Computed values

CaRhIn in Pnma, r2SCAN structure, axes b < a < c
functional: PBEsol + Boltzmann transport with a constant mean free path
remark: the same calculation in r2SCAN missed its lab check
apparent charge-carrier density from the modulus of the mean Hall constant at 295 K: 1.94 ×10²² cm⁻³
Hall mobility per nm of mean free path at 295 K: 2.10 cm² V⁻¹ s⁻¹

H guest atoms at the symmetric (10$\bar{1}$3)[1$\bar{2}$10] tilt boundary of hcp Ru, at interstitial sites, 2.25 atoms nm⁻² of solute
functional: PBEsol + Landauer transport
remark: the same calculation in r2SCAN missed its lab check on pure metals' clean boundaries; may not be converged
solute contribution to the specific grain boundary resistance: 0.012 fΩ m²
resistance-area product: 0.332 fΩ m²
mean electron reflection probability: 36.7 %
ballistic Landauer conductance per unit area: 1.106 ×10¹⁵ S/m²

amorphous HfO$_{2}$ surface with an OH density of 6.7 nm⁻², reaction [C2H5S]* + HfCl4 → Cl* + [C2H5S]HfCl3 at a full inhibitor layer of ethanethiol (bound by EtSH + OH* → C2H5S* + H2O; 3.3 per nm²), 1.19 nm² surface unit cell, gas-phase pressure of 10 Pa
functional: transition-state theory on ωB97M-V//r2SCAN+rVV10
remark: not checked against measurements; from a constrained structure, not a true saddle; in the adsorbed product the ligand only bridges to the surface; one patch of a glass that a learned potential made; the constraint may raise the top; the products lie above the transition state; with estimated vibrations
log₁₀ of the net reaction rate per surface site (s⁻¹) at 150 °C, side reactions ignored: -0.7
log₁₀ of the net reaction rate per surface site (s⁻¹) at 250 °C, side reactions ignored: 3.1
log₁₀ of the net reaction rate per surface site (s⁻¹) at 350 °C, side reactions ignored: 3.7

the gas-phase ion-pair formation e⁻ + CF3OO → CF3O⁻ + O⁺ + e⁻, parent molecule: trifluoromethylperoxyl radical
functional: r2SCAN-D4//ωB97X-D3(BJ)
remark: not checked against measurements
thermochemical threshold at 0 K: 12.02 eV

isolated W(ads) at step B (triangular microfacet) of Pt(111)
functional: transition-state theory on PBEsol
remark: the same calculation in r2SCAN+rVV10 missed its lab check on barriers; the adatom is metastable, as it's lower once it enters or rearranges the surface
adatom jump rate per path on the terrace at 25 °C: 2.1e+07 s⁻¹
adatom jump rate per path on the terrace at 100 °C: 2.4e+08 s⁻¹
adatom jump rate per path on the terrace at 250 °C: 4e+09 s⁻¹
adatom jump rate per path on the terrace at 400 °C: 1.9e+10 s⁻¹

electron-impact ion-pair formation from gas-phase LaCl$_{2}$(SH) giving LaCl(SH)⁺ and Cl⁻
functional: CCSD(T)//ωB97X-D3(BJ)
remark: not checked against measurements
thermochemical threshold at 0 K: 7.54 eV

adsorbed C atom on CH-precovered Ir(111), CH precoverage 3.9 × 10¹⁴ cm⁻², A = 1.03 nm²
functional: rev-vdW-DF2
remark: this method missed its lab check on clean surfaces
formation energy referenced to gas-phase CH$_{4}$ and H$_{2}$: 1.72 eV
adsorption energy penalty vs. the clean surface (positive = weaker binding): 0.34 eV

amorphous In-Ga mixed oxide with a molar In-to-Ga ratio of 1:1, O atom (bonded to 1 In and 2 Ga; 2.81 Å from the defect) at an O vacancy holding one H (charge -1; as H on metal; the missing O was bonded to 1 In and 2 Ga; nearest metals Ga at 1.9 Å, Ga at 2.1 Å, In at 2.2 Å, In at 3.5 Å and Ga at 3.7 Å)
functional: r2SCAN
remark: such values missed their lab check; a learned potential made the glass; metals trap two of the electrons, and in HSE06 such forms are almost never as stable as charge +1
¹⁷O C_Q: 5.05 MHz
electric field gradient asymmetry parameter: 0.25